First-principles data

amorphous Al2O3 surface bearing 7.2 OH groups per nm², reaction O-H* + Ru(acac)2(CO)2 → O-Ru(acac)(CO)2* + Hacac (Ru(acac)2(CO)2 = bis(acetylacetonato)dicarbonylruthenium), in-plane cell area 2.22 nm² by rev-vdW-DF2//r2SCAN+rVV10 (remark: not checked against measurements; one patch of a glass that a learned potential made; the slab has a lower form) -> ΔE_rxn (separated reactants → adsorbed products) -0.45 eV, reaction energy between isolated reactants and isolated products 1.00 eV, energy required to desorb the gaseous product 1.45 eV
bare TiN(100) surface, reaction C2H3O2* + H2 → AcOH + H* at a full inhibitor layer of acetic acid (bound by AcOH → C2H3O2* + ½ H2; 5.6 per nm²), in-plane cell area 1.78 nm² by RPBE//r2SCAN+rVV10 (remark: r2SCAN+rVV10 missed its lab check on layers' densities and losses) -> ΔE_rxn (separated reactants → adsorbed products) 1.29 eV, reaction energy between isolated reactants and isolated products 1.86 eV, energy required to desorb the gaseous product 0.57 eV
disordered RuO2 layer on Ru(0001), with 3.8 OH per nm² (a model of ruthenium's native oxide), reaction [C4H9S]* + Hf(NMe2)4 → NMe2* + [C4H9S]Hf(NMe2)3 (Hf(NMe2)4 = tetrakis(dimethylamido)hafnium) at a full inhibitor layer of butanethiol (bound by BuSH + OH* → C4H9S* + H2O; 3.8 per nm²), less one molecule per cell,, 1.57 nm² cell by r2SCAN+rVV10 (remark: not checked against measurements; from a constrained structure, not a true saddle; its electronic state is in doubt; one patch of a glass that a learned potential made; the reference layer relaxed to a lower form; the true top may be higher) -> apparent barrier (transition state vs. separated reactants) -0.83 eV
bare W(110), reaction [C6H5N]H* + Mo(NtBu)2(NMe2)2 → [C6H5N]Mo(NtBu)2(NMe2)* + HNMe2 (Mo(NtBu)2(NMe2)2 = bis(tert-butylimido)bis(dimethylamido)molybdenum) at a full inhibitor layer of aniline (bound by aniline → C6H6N* + ½ H2; 2.7 per nm²), 1.48 nm² cell by rev-vdW-DF2//r2SCAN+rVV10 (remark: not checked against measurements; from a constrained structure, not a true saddle) -> apparent barrier (transition state vs. separated reactants) 0.50 eV, activation energy from the adsorbed state 1.41 eV
hydroxylated m-ZrO2(-111) with 4.5 bridging OH/nm², tricarbonyl(trimethylenemethane)ruthenium adsorbed on a full inhibitor layer of ethanol (bound by EtOH + OH* → C2H5O* + H2O; 4.5 per nm²), in-plane cell area 1.33 nm² by optB88-vdW//r2SCAN+rVV10 (remark: not checked against measurements) -> energy of molecular adsorption, with negative values meaning bound -0.67 eV
a-Ta2O5 (4.7 OH nm⁻²) bearing O-Ru(cymene)(chd·H)* from O-H* + Ru(cymene)(chd) → O-Ru(cymene)(chd·H)*, reaction Ru(cymene)(chd·H)* + H2 → RuH(cymene)* + chd·H2, in-plane cell area 1.27 nm² by ωB97M-V//r2SCAN+rVV10 (remark: not checked against measurements; a higher saddle may lie on the way; a lower path may exist; one patch of a glass that a learned potential made; other bonds change too; the saddle may be that of another motion; the slab has a lower form) -> activation energy from the adsorbed state 1.01 eV, apparent barrier (transition state vs. separated reactants) 0.85 eV, largest barrier from any local minimum along the path 1.56 eV
Si0.5Ge0.5(100) surface with each dimer's Si bearing OH and its Ge bearing H, on alternate sides of the dimer row, full inhibitor layer of butanethiol (bound by BuSH → C4H9S* + H*, opening a bond of the surface), 1.22 nm² supercell, coverage of 1.6 molecules/nm² by rev-vdW-DF2//r2SCAN+rVV10 (remark: r2SCAN+rVV10 missed its lab check on layers' densities and losses; one more molecule would fit; this layer may not form) -> average reaction energy per molecule -0.83 eV
4H-SiC(0001), with one H on each top Si atom, reaction Si-H* + Ru(PhEt)(Et-chd) → Si-Ru(PhEt)(Et-chd·H)* (Ru(PhEt)(Et-chd) = (1-ethyl-1,4-cyclohexadiene)(ethylbenzene)ruthenium), 0.98 nm² cell by HSE06-D3(BJ)//r2SCAN+rVV10 (remark: r2SCAN+rVV10 missed its lab check on barriers; a lower path may exist; its electronic state is in doubt; on the hexagonally stacked one of this polytype's two terraces; the path was followed in a higher electronic state; the saddle may be that of another motion) -> apparent barrier (transition state vs. separated reactants) 2.25 eV
OH-terminated hexagonal La2O3(0001) at a coverage of 10.0 OH nm⁻², reaction [C6H6N]* + MoCl5 → Cl* + [C6H6N]MoCl4 at a full inhibitor layer of aniline (bound by aniline + OH* → C6H6N* + H2O; 3.3 per nm²), in-plane cell area 1.20 nm² by HSE06-D3(BJ)//r2SCAN+rVV10 (remark: not checked against measurements; other bonds change too; the slab has a lower form; the surface has many forms, and lower ones may exist) -> reaction energy between isolated reactants and isolated products -1.92 eV
bare Ru(0001), tetrakis(dimethylamido)hafnium adsorbed on a full inhibitor layer of 1-octanethiol (bound by OctSH → C8H17S* + ½ H2; 5.7 per nm²), 1.57 nm² cell by r2SCAN+rVV10 (remark: not checked against measurements) -> energy of molecular adsorption, with negative values meaning bound -0.50 eV
Co native oxide surface model: wurtzite CoO(0001), 5.7 OH/nm², all bridging, reaction O-[C6H11]* + HfCl4 → O-HfCl3* + [C6H11]Cl* at a full inhibitor layer of 3-hexyne (bound by hexyne + H* → C6H11*; 2.8 per nm²), less one molecule per cell,, 1.40 nm² supercell, gas pressure 10 Pa by transition-state theory on rev-vdW-DF2//r2SCAN+rVV10 (remark: not checked against measurements; an unconfirmed saddle; other bonds change too; the product can fall back, so it assumes a further step that takes 1 s; this method nearly closes the oxide's gap; with estimated vibrations) -> log10 of the net turnover frequency in s⁻¹ at 150 °C, neglecting competing reactions -19.3, log10 of the net turnover frequency in s⁻¹ at 250 °C, neglecting competing reactions -13.5, log10 of the net turnover frequency in s⁻¹ at 350 °C, neglecting competing reactions -10.9
β-Si3N4(0001) surface terminated with 6.0 Si-H and 6.0 NH groups per nm², MoCl5 adsorbed, in-plane cell area 1.50 nm² by transition-state theory on ωB97M-V//r2SCAN+rVV10 (remark: not checked against measurements; includes a rearrangement of the surface; the adsorbed molecule has a nearly broken bond) -> Arrhenius parameter E_a of molecular desorption at 250 °C 1.75 eV, log10 k_des (k_des in s⁻¹) for desorption of the intact molecule at 150 °C -3.3, log10 k_des (k_des in s⁻¹) for desorption of the intact molecule at 250 °C 0.7, log10 k_des (k_des in s⁻¹) for desorption of the intact molecule at 350 °C 3.4, log10 k_des (k_des in s⁻¹) for desorption of the intact molecule at 450 °C 5.3
amorphous WO3 with 4.1 × 10¹⁴ OH/cm² (model of W native oxide), reaction [C2H5O]* + MoCl5 → Cl* + [C2H5O]MoCl4 at a full inhibitor layer of ethanol (bound by EtOH + OH* → C2H5O* + H2O; 3.4 per nm²), less one molecule per cell,, in-plane cell area 1.46 nm² by r2SCAN+rVV10 (remark: not checked against measurements; a higher saddle may lie on the way; a lower path may exist; an unconfirmed saddle; one patch of a glass that a learned potential made) -> apparent barrier (transition state vs. separated reactants) 0.83 eV, activation energy from the adsorbed state 1.89 eV
methylated amorphous SiO2 (a model of SiOCH), with 2.8 Si-CH3 and 1.4 OH per nm², carrying the product of O-H* + Mo(PhEt)2 → O-Mo(PhEt)(PhEt·H)*, reaction Mo(PhEt)(PhEt·H)* + H2 → MoH(PhEt)(PhEt·H)* + H* (with that H on an atom that held the fragment), in-plane cell area 1.45 nm² by r2SCAN+rVV10 (remark: not checked against measurements; a product has no bond to the surface, and might desorb; one patch of a glass that a learned potential made; other bonds change too; the precursor's own reaction is doubtful; the slab may have a lower form) -> ΔE_rxn (separated reactants → adsorbed products) -0.18 eV
clean (110) surface of tantalum, reaction MoF6 → MoF4* + F* + F* (in which further bonds part too), 1.23 nm² supercell, gas pressure 10 Pa by transition-state theory on r2SCAN+rVV10 (remark: this method missed its lab check on sticking probabilities; a higher saddle may lie on the way; a lower path may exist; from a constrained structure, not a true saddle; its electronic state is in doubt; other bonds change too; the adsorbed molecule has a nearly broken bond; the path was followed in a higher electronic state; with estimated vibrations) -> log10 of the prefactor of the reaction from the adsorbed state in s⁻¹ at 250 °C 11.4, log10(k/s⁻¹) from the adsorbed state at 250 °C 10.9
H/Si(110) (1 H on each first-layer Si), reaction Si-H* + MoCl5 → Si-MoCl4* + HCl, 1.25 nm² supercell, gas pressure 10 Pa by transition-state theory on rev-vdW-DF2//r2SCAN+rVV10 (remark: this method missed its lab check on sticking probabilities; a spin crossing wasn't calculated) -> Arrhenius E_a of the reaction from the adsorbed state at 250 °C 1.28 eV, log10(k/s⁻¹) from the adsorbed state at 250 °C 2.6, log k_b (base 10, backward reaction, s⁻¹) at 250 °C 10.4, log10 of the reactive sticking probability at 250 °C -10.5